DFT results

With optB88-vdW, we obtain for Re2SSe3 (P-1) a hole effective mass (harmonic mean over directions) of 1.206 m₀. With r2SCAN, we obtain for YTaN2O (Pmc21, no. 26) (remark: doubtful) a hole effective mass (harmonic mean over directions) of 1.626 m₀. Calculations on Sn2SSe3 (Pmn21, no. 31) with PBEsol+D3 yield a hole effective mass (harmonic mean over directions) of 0.463 m₀. Calculations on FrCs3CuBr3 (Amm2, no. 38) with PBEsol yield a hole effective mass (harmonic mean over directions) of 1.732 m₀, a Voigt–Reuss–Hill shear modulus of 5.06 GPa, a Hill-averaged Young's modulus of 13.11 GPa, an ω_max(Γ) of the simulation cell of 79.86 cm-1, a mixing enthalpy with respect to Cmmm Fr4CuBr3 and Cmmm Cs4CuBr3 of -0.558 meV/atom and a Hill-averaged Poisson ratio of 0.297. With rVV10, we obtain for an ultrathin sheet of Nb2Mo2O11 (R-3m, no. 166) (2-layer stack) (remark: doubtful) a hole effective mass (harmonic mean over directions) of 1.559 m₀. Calculations on Bi4Sb2S2Te7 (P1, no. 1) with rVV10 (remark: doubtful: the gap is so narrow that the bands may be inverted) yield a hole effective mass (harmonic mean over directions) of 0.175 m₀. With PBEsol, we obtain for VH4O2I2 (C2/m) (remark: doubtful) a hole effective mass (harmonic mean over directions) of 7.404 m₀. With r2SCAN, we obtain for HgN2 (C2/m, no. 12) a hole effective mass (harmonic mean over directions) of 0.534 m₀. With r2SCAN+SOC, we obtain for an ultrathin sheet of stannous oxide (Pca21, no. 29) (layer number N = 1) a hole effective mass (harmonic mean over directions) of 0.932 m₀. Calculations on rubidium niobate (R3m, no. 160) with mBJ (remark: doubtful) yield a hole effective mass (harmonic mean over directions) of 2.268 m₀. Calculations on SeS3 (P1) with TASK yield a hole effective mass (harmonic mean over directions) of 0.349 m₀. Calculations on an ultrathin sheet of InSbS (C2/m, no. 12) (2-layer stack) with r2SCAN+D4 yield a hole effective mass (harmonic mean over directions) of 1.083 m₀.